First-principles data

reaction Ru(CH2)Cp(CO)2* → RuCp(CO)2* + CH2* on Ru(0001) by rev-vdW-DF2 (remark: this method puts whole depositions too far uphill) -> surface reaction energy ΔE, each adsorbate in its own cell -0.72 eV
the reaction Ta(NH3)F4* → Ta(NH2)F4* + H* on N-terminated ε-TaN(10-11) by RPBE//rev-vdW-DF2 (remark: this method puts whole depositions too far uphill) -> surface reaction energy ΔE, each adsorbate in its own cell -0.96 eV
H-transfer step HCOOH(ad) + hfac(ad) → HCOO(ad) + hfacH(ad) on the (111) facet of Cu, Hhfac: hexafluoroacetylacetone (enol), hfac: hexafluoroacetylacetonate by rev-vdW-DF2 (remark: not checked against measurements) -> surface reaction energy ΔE, each adsorbate in its own cell -0.26 eV
reaction of adsorbed SiCl with adsorbed H to give adsorbed HCl and adsorbed Si on the (111) surface of NiSi terminated by both Ni and Si by RPBE//rev-vdW-DF2 (remark: not checked against measurements) -> surface reaction energy ΔE, each adsorbate in its own cell 1.50 eV
a-HfO₂ (6.7 OH/nm²), reaction O-H* + Hf(NMe2)4 → O-Hf(NMe2)3* + HNMe2 (Hf(NMe2)4 = tetrakis(dimethylamido)hafnium) at a full inhibitor layer of butylamine (bound by BuNH2 + OH* → C4H10N* + H2O; 4.2 per nm²), less one molecule per cell,, surface cell area 1.19 nm² by ωB97M-V//r2SCAN+rVV10 (remark: not checked against measurements; one patch of a glass that a learned potential made; the separated products may be too high) -> E(separated products) − E(separated reactants) -1.23 eV
SiCl₄* -> SiCl₃* + Cl* on δ-Ni₂Si(100) with Ni termination, in the b < a < c setting by RPBE//rev-vdW-DF2 (remark: not checked against measurements) -> surface reaction energy ΔE, each adsorbate in its own cell -1.02 eV
surface decomposition of CH₂NH₂* to CH₂NH* + H* on the Si termination of NiSi₂(111) by rev-vdW-DF2 (remark: not checked against measurements) -> surface reaction energy ΔE, each adsorbate in its own cell 0.14 eV
(CH₃)₂NNH₂(a) → N(CH₃)₂(a) + NH₂(a) on fluorine-precovered iridium (111) at 9.7 F nm⁻², supercell area of 1.03 nm² by r2SCAN+rVV10//rev-vdW-DF2 (remark: not checked against measurements) -> surface reaction energy ΔE, each adsorbate in its own cell -0.53 eV
NH₂/NH-terminated amorphous Si₃N₄ (4.3 NH₂/nm², 4.3 NH/nm²), reaction N-H* + RuO4 → N-RuO3(OH)*, surface cell area 1.16 nm² by optB88-vdW//r2SCAN+rVV10 (remark: not checked against measurements; its edge-sharing tetrahedra may be unusually reactive; its electronic state is in doubt; one patch of a glass that a learned potential made; the slab has a lower form) -> adsorbed-product state energy with respect to the isolated reactants -0.24 eV
the reaction Ti(N(CH3)2)2Cl2* + SiI3* → Ti(N(CH3)2)2Cl* + SiClI3* on Si-terminated C54-TiSi2(111) by RPBE//rev-vdW-DF2 (remark: this method puts whole depositions too far uphill) -> surface reaction energy ΔE, each adsorbate in its own cell 1.01 eV
surface reaction CpAl(CH₃CH(CH₂)CH₃)2(ads) → CpAl(CH₃CH(CH₂)CH₃)(ads) + CH₃CH(CH₂)CH₃(ads) on Al/Sc-terminated Al₃Sc(111) by optB88-vdW//rev-vdW-DF2 (remark: this method puts whole depositions too far uphill) -> surface reaction energy ΔE, each adsorbate in its own cell -0.08 eV
the reaction CH3CH2CH2C* → CH3CH2CHC* + H* on Rh(111) by rev-vdW-DF2 (remark: not checked against measurements) -> surface reaction energy ΔE, each adsorbate in its own cell 0.04 eV
pristine Mo(110), reaction C4H10N* → C4H9N + H* at a full inhibitor layer of butylamine (bound by BuNH2 → C4H10N* + ½ H2; 5.9 per nm²), surface cell area 1.54 nm² by rev-vdW-DF2//r2SCAN+rVV10 (remark: r2SCAN+rVV10 missed its lab check on layers' densities and losses) -> ΔE_r (products adsorbed on the surface) -0.20 eV, energy of reaction to the separated products 1.77 eV, by-product desorption energy 1.96 eV
m-ZrO₂(1̄11) hydroxylated with 4.5 bridging OH nm⁻², reaction O-H* + MoOF4 → O-MoOF3* + HF, surface cell area 1.33 nm² by rev-vdW-DF2//r2SCAN+rVV10 (remark: not checked against measurements) -> adsorbed-product state energy with respect to the isolated reactants -2.69 eV
cleavage of hydrogen from surface-bound CH₂NH, with CHNH and H both staying adsorbed, on tetragonal WSi₂(112) terminated by silicon by RPBE//rev-vdW-DF2 (remark: not checked against measurements) -> surface reaction energy ΔE, each adsorbate in its own cell 0.25 eV
bond scission in CH₃C(CH₂)N* yielding CH₃C(CH)N* + H* on hexagonal MoSi₂(101̄1) terminated by Si atoms by rev-vdW-DF2 (remark: not checked against measurements) -> surface reaction energy ΔE, each adsorbate in its own cell -0.26 eV
reaction Al(C2H5)2(Cp)* → Al(C2H5)(Cp)* + C2H5* on Al/Ni-terminated NiAl(110) by RPBE//rev-vdW-DF2 (remark: this method puts whole depositions too far uphill) -> surface reaction energy ΔE, each adsorbate in its own cell -0.27 eV
pristine Co(0001), reaction [C2H3O2]* + Ru(tmm)(CO)3 → [C2H3O2]Ru(tmm)(CO)2* + CO (Ru(tmm)(CO)3 = tricarbonyl(trimethylenemethane)ruthenium) at a full inhibitor layer of acetic acid (bound by AcOH → C2H3O2* + ½ H2; 6.8 per nm²), surface cell area 1.47 nm² by rev-vdW-DF2//r2SCAN+rVV10 (remark: not checked against measurements; the separated products may be too high) -> E(separated products) − E(separated reactants) 1.08 eV
clean GaN(10-10), with one In atom in the nearest like top site that isn't bonded to the site, reaction NH3(g) → NH2* + H* (dissociative adsorption; NH2 goes to the Ga atom and H to the N atom) at two bonded surface atoms (bare Ga and bare N), 1.32 nm² cell by rev-vdW-DF2//r2SCAN+rVV10 (remark: not checked against measurements) -> E(product) − E(separated reactants) -2.39 eV
the reaction MoO2(NH)Cl* → MoO2(NH)* + Cl* on Mo/N-terminated β-Mo2N(001) by rev-vdW-DF2 (remark: this method puts whole depositions too far uphill; the program warned about an electronic state) -> surface reaction energy ΔE, each adsorbate in its own cell 0.13 eV
amorphous SiO2 with 4.1 OH per nm², etch step (*O)SiCl3 + HCl(g) + H2O(g) → *OH + H2O(g) + SiCl4(g) (HCl breaking the last Si-O back bond, with H2O as the proton's relay; once the site has reacted with 2 HCl), at the Si that starts bonded to O at 1.61, Cl at 2.01, Cl at 2.03 and Cl at 2.04 Å, whose 1.61 Å bond breaks, 1.45 nm² cell by HSE06-D3(BJ)//r2SCAN+rVV10 with a ωB97M-V cluster correction (remark: not checked against measurements; one patch of a glass that a learned potential made; one site of one small amorphous model; the surface is metastable, as it has a lower form) -> net energy change from isolated reactants to isolated products 0.35 eV, energy change on forming the adsorbed products from the separated reactants -0.29 eV, product desorption energy (total for both gas molecules) 0.64 eV
surface decomposition of CH₂CHCCH* to CH₂CHCC* + H* on the Al termination of Al₃Ta(110) by optB88-vdW//rev-vdW-DF2 (remark: not checked against measurements) -> surface reaction energy ΔE, each adsorbate in its own cell 0.31 eV
TiN(111) surface with a full O monolayer at bulk-continuation N sites, one in three O present as O-H, reaction O-H* + HfCl4 → O-HfCl3* + HCl at a full inhibitor layer of trimethoxy(propyl)silane (bound by Si(nPr)(OMe)3 + H* → SiC5H13O2* + CH4O; 1.8 per nm²), surface cell area 1.62 nm² by optB88-vdW//r2SCAN+rVV10 (remark: not checked against measurements; other bonds change too) -> adsorbed-product state energy with respect to the isolated reactants -0.26 eV
a-Ta₂O₅ (4.7 OH/nm²), reaction O-H* + MoO2Cl2 → O-MoOCl2(OH)* at a full inhibitor layer of aniline (bound by aniline + OH* → C6H6N* + H2O; 3.9 per nm²), less one molecule per cell,, surface cell area 1.27 nm² by HSE06-D3(BJ)//r2SCAN+rVV10 (remark: not checked against measurements; one patch of a glass that a learned potential made; the slab has a lower form) -> adsorbed-product state energy with respect to the isolated reactants -0.88 eV
loss of the CH₃N(CH₂)CH₂CH₂N(CH₃)CH₃ ligand from Co(CH₃N(CH₂)CH₂CH₂N(CH₃)CH₃)* to give Co* + CH₃N(CH₂)CH₂CH₂N(CH₃)CH₃* on the Si termination of CoSi₂(111) by r2SCAN+rVV10//rev-vdW-DF2 (remark: this method puts whole depositions too far uphill) -> surface reaction energy ΔE, each adsorbate in its own cell 0.03 eV
reaction (EtCp)* → cyclo[C(CHCH3)CHCHCHCH]* + H* on Si-terminated IrSi(011) (axes b < a < c) by optB88-vdW//rev-vdW-DF2 (remark: not checked against measurements) -> surface reaction energy ΔE, each adsorbate in its own cell -0.06 eV
loss of one N(CH₃)₂ ligand from Ti(N(CH₃)₂)Cl₂* to form TiCl₂* and N(CH₃)₂* on aluminum-terminated Al₃Ti(110) by rev-vdW-DF2 (remark: this method puts whole depositions too far uphill) -> surface reaction energy ΔE, each adsorbate in its own cell 0.17 eV
Si(111), with one H on each top Si atom, etch step H(g) → H (on the site's own Si), with the surface's Si-Si (the named bond) parted, which frees SiH2(OH)2 (the first reaction of H• near the Si-Si back bond of (*Si)SiH(OH)2), 1.15 nm² cell by HSE06-D3(BJ)//r2SCAN+rVV10 with a ωB97M-V cluster correction (remark: not checked against measurements; its electronic state is in doubt) -> energy of the product relative to the separated reactants -1.27 eV
AlH(CH₃)₂Cl(a) → AlH(CH₃)Cl(a) + CH₃(a) at the Al-terminated RuAl(100) surface by rev-vdW-DF2 (remark: this method puts whole depositions too far uphill) -> surface reaction energy ΔE, each adsorbate in its own cell -0.05 eV
Co(CH₃CH(CH₂)NC(CH₃)NCH(CH₃)CH₃)* → Co* + CH₃CH(CH₂)NC(CH₃)NCH(CH₃)CH₃* on Co/Si-terminated CoSi(100) by RPBE//rev-vdW-DF2 (remark: this method puts whole depositions too far uphill) -> surface reaction energy ΔE, each adsorbate in its own cell 0.28 eV
CH₃C(CH₂)CH₃(ads) → CH₃C(CH)CH₃(ads) + H(ads) on the W(110) surface by rev-vdW-DF2 (remark: not checked against measurements) -> surface reaction energy ΔE, each adsorbate in its own cell -0.49 eV
decomposition of adsorbed RhH(PF₃)₃ to adsorbed RhH(PF₃)₂ and adsorbed PF₃ on Al/Rh-terminated RhAl(110) by RPBE//rev-vdW-DF2 (remark: this method puts whole depositions too far uphill) -> surface reaction energy ΔE, each adsorbate in its own cell -0.88 eV